Computed values

With DFT-LDA, we obtain for ordered AlP0.875As0.125 (Cm) an electron band mass of 0.31 m_0. With PBE+D3(BJ), we obtain for ordered WS1.25Te0.75 (Pm) (remark: doubtful) an electron band mass of 0.77 m_0. Calculations on Mg2CdZn3O6 (Cm) (under uniaxial strain of -0.75% in the [001] direction) with r²SCAN+D3(BJ) yield an electron band mass of 0.25 m_0. Calculations on ordered Al0.25Ga0.75P (P-43m) (+2.4% biaxial strain parallel to (001), zero out-of-plane strain) with GGA-PBEsol yield an electron band mass of 0.31 m_0. With GGA-PBE, we obtain for CsYF4 (R-3m) an electron band mass of 0.48 m_0. With rev-vdW-DF2, we obtain for GeBi2Sb2Te7 (P-3m1) (remark: doubtful: the gap is so narrow that the bands may be inverted) an electron band mass of 0.12 m_0. With WC, we obtain for InPO4 (P3121) an electron band mass of 0.54 m_0. Calculations on Sc2LuAlO6 (P-6m2) (at 3 GPa) with GGA-PBEsol yield an electron band mass of 0.58 m_0. Calculations on InF3 (Pm-3m) (same cell size and shape as ScF3) with DFT-LDA yield an electron band mass of 0.42 m_0. Calculations on ordered Hf0.25Ti0.75O2 (C2/m) (under uniaxial strain of -0.75% in the [001] direction) with optB86b-vdW (remark: doubtful) yield an electron band mass of 0.95 m_0. With GGA-PBE, we obtain for a 2D sheet of BiSbSe3 (+0.75% in-plane biaxial strain) an electron band mass of 0.11 m_0. With r²SCAN, we obtain for a sheet of CdF2 (+1% biaxial strain in its plane) an electron band mass of 0.54 m_0. With GGA-PBEsol, we obtain for GeSc2Se2Te2 (Imm2) (remark: doubtful: the gap is so narrow that the bands may be inverted) an electron band mass of 0.39 m_0. Calculations on SnS (Cmce) with rev-vdW-DF2 yield an electron band mass of 0.29 m_0. In the lab, SnS (Pnma) shows an electron mass of 0.45 m_e (density-of-states, approximate). With PBE+D3(BJ), we obtain for Al4Te2SeS (P3m1) an electron band mass of 0.43 m_0. With GGA-PBEsol, we obtain for LaLuAl2O6 (I-42m) an electron band mass of 0.73 m_0. With GGA-PBE, we obtain for GeSiN2O (Cc) ((001) plane strained biaxially by -3%) an electron band mass of 0.43 m_0. Calculations on SnO2 (P3221) with LDA+U yield an electron band mass of 0.36 m_0. Measurements on SnO2 (P42/mnm) find an electron mass of 0.3 m_e (density-of-states). With GGA-PBEsol, we obtain for Ge3HfO8 (Immm) (+1.5% uniaxial strain along [010]) an electron band mass of 0.27 m_0. With GGA-PBEsol, we obtain for Ga2AlN3 (P3m1) ((0001) plane strained biaxially by -0.5%) an electron band mass of 0.23 m_0. Calculations on LiAgCl2 (R-3m) (under uniaxial strain of -1% in the [0001] direction) with r²SCAN yield an electron band mass of 0.41 m_0. Calculations on Ge2SbS2I3 (Cmcm) (at 2 GPa) with DFT-LDA yield an electron band mass of 0.20 m_0. Calculations on Y3In2Al3N8 (Cm) with GGA-PBEsol yield an electron band mass of 0.47 m_0. Calculations on KScTi2O6 (Amm2) with GGA-PBE yield an electron band mass of 4.96 m_0. With WC, we obtain for ordered HfGe0.5Si0.5O4 (I-4) an electron band mass of 1.21 m_0. Calculations on ordered In0.25Al0.75P0.5As0.5 (P3m1) (same cell size and shape as GaAl3P2As2) with GGA-PBEsol yield an electron band mass of 0.35 m_0. With GGA-PBE, we obtain for BaZrPb2O7 (Imma) an electron band mass of 0.27 m_0. With GGA-PBE, we obtain for InGaAlP3 (Cm) ((100) plane strained biaxially by +0.75%) an electron band mass of 0.11 m_0. Calculations on ordered Sn0.25Ge0.25Si0.5O2 (P1) with PW91 yield an electron band mass of 0.64 m_0. Calculations on ordered W0.25Mo0.75S2 (Imm2) ((010) plane strained biaxially by +1.5%) with PBE+D3(BJ) (remark: doubtful) yield an electron band mass of 0.64 m_0. With GGA-PBE, we obtain for Y3Al2BN6 (P3m1) an electron band mass of 0.26 m_0. With GGA-PBEsol, we obtain for AgLi7O4 (P2/m) an electron band mass of 0.72 m_0.